Computed values

Formula	System	Theory	Remark	Result
clean anatase TiO2(101) surface	ordered monolayer of the phosphonic acid C6H6F9O3P (R-PO(OH)2 → RPO3H* + H*, R = 1H,1H,2H,2H-perfluorohexyl, H* on a surface anion), molecular coverage 3.45 nm⁻², 2 per periodic cell	rev-vdW-DF2	-	number of gauche dihedrals in the tail chains 0 per cell; average number of bonds between adsorbate and surface, N_b 1.5 per molecule; mean d(O_mol–Ti_surf) 2.00 Å
uncoated beta-Mo2N(001)	ordered monolayer of the amine C8H19N (R-NH2 → RNH2*, R = octyl), molecular coverage 3.69 nm⁻², 2 per periodic cell	rev-vdW-DF2	r2SCAN+rVV10's magnetism here may be an artefact	number of gauche dihedrals in the tail chains 0 per cell; average number of bonds between adsorbate and surface, N_b 1 per molecule; mean d(N_mol–Mo_surf) 2.29 Å
unmodified nickel (111)	ordered monolayer of the carboxylic acid C7H5F9O2 (R-COOH → RCOO* + ½ H2, R = 1H,1H,2H,2H-perfluorohexyl), molecular coverage 3.21 nm⁻², 1 per periodic cell	rev-vdW-DF2	-	number of gauche dihedrals in the tail chains 0 per cell; average number of bonds between adsorbate and surface, N_b 2 per molecule; mean d(O_mol–Ni_surf) 1.94 Å
unpassivated (110) face of rutile-structured SnO2	ordered monolayer of the carboxylic acid C12H24O2 (R-COOH → RCOO* + H*, R = undecyl, H* on a surface anion), molecular coverage 2.33 nm⁻², 1 per periodic cell	rev-vdW-DF2	sensitive to the slab's thickness	number of gauche dihedrals in the tail chains 0 per cell; average number of bonds between adsorbate and surface, N_b 2 per molecule; mean d(O_mol–Sn_surf) 2.17 Å
bare Re(0001)	ordered monolayer of the amine C12H27N (R-NH2 → RNH2*, R = dodecyl), 4.36 molecules per nm², 2 per cell	rev-vdW-DF2	-	number of gauche dihedrals in the tail chains 0 per cell; average number of bonds between adsorbate and surface, N_b 1 per molecule; mean d(N_mol–Re_surf) 2.30 Å
unpassivated (10-10) face of wurtzite ZnO	ordered monolayer of the phosphonic acid C12H24F3O3P (R-PO(OH)2 → RPO3H* + H*, R = 12,12,12-trifluorododecyl, H* on a surface anion), molecular coverage 2.98 nm⁻², 1 per periodic cell	rev-vdW-DF2	-	number of gauche dihedrals in the tail chains 0 per cell; average number of bonds between adsorbate and surface, N_b 2 per molecule; mean d(O_mol–Zn_surf) 1.95 Å
bare RuAl(110)	ordered monolayer of the carboxylic acid C12H22O2 (R-COOH → RCOO* + ½ H2, R = undec-10-enyl), 3.19 molecules per nm², 2 per cell	rev-vdW-DF2	r2SCAN+rVV10's magnetism here may be an artefact	number of gauche dihedrals in the tail chains 0 per cell; average number of bonds between adsorbate and surface, N_b 2 per molecule; mean d(O_mol–Ru_surf) 2.11 Å
bare Pd(111)	ordered monolayer of the amine C8H19N (R-NH2 → RNH2*, R = octyl), 3.81 molecules per nm², 1 per cell	rev-vdW-DF2	r2SCAN+rVV10's magnetism here may be an artefact	number of gauche dihedrals in the tail chains 0 per cell; average number of bonds between adsorbate and surface, N_b 1 per molecule; molecule–substrate bond length d(N–Pd) 2.16 Å
unmodified aluminum (111)	ordered monolayer of the phosphonic acid C11H23O3P (R-PO(OH)2 → RPO3H* + ½ H2, R = undec-10-enyl), molecular coverage 4.84 nm⁻², 1 per periodic cell	rev-vdW-DF2	-	number of gauche dihedrals in the tail chains 0 per cell; average number of bonds between adsorbate and surface, N_b 2 per molecule; mean d(O_mol–Al_surf) 1.96 Å
H-terminated Si(110) (one H per surface Si atom)	ordered monolayer of the alkene C20H40 (Si-H* + R-CH=CH2 → Si-CH2CH2R*, R = octadecyl), molecular coverage 4.79 nm⁻², 2 per periodic cell	rev-vdW-DF2	-	number of gauche dihedrals in the tail chains 0 per cell; average number of bonds between adsorbate and surface, N_b 1 per molecule; mean d(C_mol–Si_surf) 1.92 Å